GGA-PBEsol predicts that NaScTi2O6 [R3] has a single-crystal elastic constant C33 of 210.4 GPa, a single-crystal elastic constant C44 of 55.02 GPa, a polycrystalline Poisson's ratio ν (Hill average) of 0.302, a longitudinal sound speed in the polycrystalline material of 7.810 km/s, a polycrystalline transverse sound velocity of 4.157 km/s and a Θ_D (elastic) of 624.7 K.

optB88-vdW gives TiPt2Al [P4/mmm] (-3% biaxial strain in the (001) plane) a N(E) within ~0.2 eV of E_F of 0.544 states/eV per atom, a mean Fermi velocity ⟨v_F⟩ of 4.328 10⁵ m/s and an average in-plane stress (σ_xx + σ_yy)/2 (tensile > 0) of -6.592 GPa.

DFT-LDA predicts that Nb3WFe2 [P4/mmm] (antiferromagnetic order between adjacent (110) planes) has a N(E) within ~0.4 eV of E_F of 1.081 states/eV per atom and a largest local spin magnetic moment μ_spin of 0.655 μB.

SevenNet-0 (machine-learned potential) predicts that Cu2CdSiSe2Te2 [C2] (remark: without LO-TO splitting) has an ω_max(Γ) of 364 1/cm.

AM05 predicts that 2H-CuAlO2 [P63/mmc] (+1.5% biaxial strain in the (10-10) plane, other dimensions held) has a calculated band-gap energy of 1.74 eV.

r2SCAN meta-GGA predicts that Li2HgSnSSe3 [Cm] has a hole effective mass m_h* harmonically averaged over directions of 0.459 m_0.

DFT-LDA gives RbHg2GaTe4 [I222] an average volume per atom of 33.6 Å3/atom.

r2SCAN meta-GGA predicts that CaYSe2 [R-3m] has a N(E) within ~0.2 eV of E_F of 0.367 states/eV per atom and a mean Fermi velocity ⟨v_F⟩ of 6.367 10⁵ m/s.

DFT-LDA gives BaAg2SiS3Se [Cmm2] a m_e* of 0.19 m_0.

DFT-LDA gives Co2Pt3Ni2 [I4mm] (remark: doubtful: it includes the strain energy of another functional's geometry) a ΔH_f of -0.02 eV atom⁻¹.

r2SCAN-L gives Sb2AsTe [C2/m] (+1.5% [010]/[100] shear strain) a N(E) within ~0.4 eV of E_F of 0.577 states/eV per atom.

G0W0+BSE gives stishovite (SiO2) an index of refraction at 589 nm (excitons included) of 1.771. Measurements on SiO2 (P42/mnm) find a refractive index of 1.8 (stishovite, at 589 nm, mineral, anisotropic).